DFT results

* tetragonal BaSb8 (space group #123): r²SCAN+rVV10, from the optical spectrum plasma energy of the free electrons 7.04 eV
* tetragonal Ga3Nb5 (space group #140): r²SCAN, from the optical spectrum plasma energy of the free electrons 2.79 eV
* trigonal Na3O (space group #164): r²SCAN+rVV10, from the optical spectrum plasma energy of the free electrons 2.94 eV
* tetragonal GaMgPt2 (space group #123): r²SCAN, from the optical spectrum plasma energy of the free electrons 7.39 eV
* tetragonal BaBe2PSi (space group #107), wavelength: 800, thickness: 10: PBEsol, from the optical spectrum plasma energy of the free electrons 3.80 eV
* CuBi (space group Pmma): r²SCAN, from the optical spectrum plasma energy of the free electrons 5.04 eV
* cubic Lu2MgRh (space group #225): r²SCAN+rVV10, from the optical spectrum plasma energy of the free electrons 4.68 eV
* Ca2PdSiC6 (space group P-6m2), wavelength: 633, thickness: 10: PBEsol, from the optical spectrum plasma energy of the free electrons 3.98 eV
* tetragonal Ac2BiPo (space group #123), wavelength: 633, thickness: 10: r²SCAN, from the optical spectrum plasma energy of the free electrons 3.75 eV
* hexagonal Hg2S6Ta3 (space group #187): r²SCAN, from the optical spectrum plasma energy of the free electrons 3.07 eV
* rhombohedral niobium ditelluride (space group #166): r²SCAN+rVV10, from the optical spectrum plasma energy of the free electrons 3.33 eV
* orthorhombic Br6NaO2Os2 (space group #71): r²SCAN, from the optical spectrum plasma energy of the free electrons 2.85 eV
* BaPt2Bi2 (space group P21/m): r²SCAN+rVV10, from the optical spectrum plasma energy of the free electrons 3.76 eV
* rhombohedral Ag2H2Li3 (space group #166): r²SCAN, from the optical spectrum plasma energy of the free electrons 5.69 eV
* Zr8P7 (space group Fm-3m): r²SCAN, from the optical spectrum plasma energy of the free electrons 3.91 eV
* rhombohedral zirconium trichloride (space group #167): r²SCAN, from the optical spectrum plasma energy of the free electrons 2.72 eV
* PdTe3Se2 (space group P-3m1): r²SCAN+rVV10, from the optical spectrum plasma energy of the free electrons 1.64 eV
* trigonal AuNiSb2 (space group #164): r²SCAN, from the optical spectrum plasma energy of the free electrons 5.97 eV
* tetragonal Pd6SbTe2 (space group #107): r²SCAN, from the optical spectrum plasma energy of the free electrons 4.05 eV
* tetragonal CaIn2SrTl4 (space group #139): r²SCAN, from the optical spectrum plasma energy of the free electrons 7.10 eV
* Li2CaGe2 (space group I4/mmm), wavelength: 633, thickness: 10: PBE, from the optical spectrum plasma energy of the free electrons 4.11 eV
* Laves phase Ir3Mg2Si: r²SCAN, from the optical spectrum plasma energy of the free electrons 3.92 eV
* tetragonal BaMg2Sn2 (space group #129), wavelength: 633, thickness: 10: r²SCAN+rVV10, from the optical spectrum plasma energy of the free electrons 4.20 eV
* orthorhombic InMg2 (space group #62): r²SCAN, from the optical spectrum plasma energy of the free electrons 6.62 eV
* rhombohedral Hf2InN3 (space group #166): r²SCAN+rVV10, from the optical spectrum plasma energy of the free electrons 2.07 eV
* tetragonal KPd2Si2 (space group #139), wavelength: 633, thickness: 10: PBE, from the optical spectrum plasma energy of the free electrons 5.33 eV
* CdPdIr2O6 (space group Cmmm): r²SCAN, from the optical spectrum plasma energy of the free electrons 0.84 eV
* cubic GeLiMg (space group #216), wavelength: 300, thickness: 10: PBEsol, from the optical spectrum plasma energy of the free electrons 5.29 eV
* rhombohedral Se2YZr (space group #166): r²SCAN, from the optical spectrum plasma energy of the free electrons 4.07 eV
* tetragonal CaPPt3 (space group #129), wavelength: 800, thickness: 10: PBEsol, from the optical spectrum plasma energy of the free electrons 3.66 eV
* BaThAsTe (space group R3m): r²SCAN+rVV10, from the optical spectrum plasma energy of the free electrons 3.14 eV
* tetragonal Hg2InLi2 (space group #107), wavelength: 250, thickness: 10: PBE, from the optical spectrum plasma energy of the free electrons 7.18 eV